According to r2SCAN, Nb5V in C2/m has an E_form of 0.02 eV per atom.